Simulation summary

## Mg2IrSi (P6_3/mmc)
r2SCAN results
electrons per atom (filled shells, Ir 5d): 8.4
band centre from the Fermi level (filled shells, Ir 5d): -3.13 eV
electrons per atom (filled shells, Si 3p): 3.4
band centre from the Fermi level (filled shells, Si 3p): -3.75 eV

## Sr4Ca8Mg (C2/m)
r2SCAN results
elastic constant (C46): 2.6 GPa

## LaCu9Si4 (I4/mcm)
r2SCAN results
mean Bader charge (La): 1.59 e
mean Bader charge (Cu): -0.14 e
mean Bader charge (Si): -0.09 e

## Ca3Ni4Al2 (C2/m)
r2SCAN results
shear modulus: 28.9 GPa
Young's modulus: 76.1 GPa
Poisson ratio: 0.32
density: 4.01 g/cm³
hydrostatic bulk modulus: 67.7 GPa
universal anisotropy index: 0.45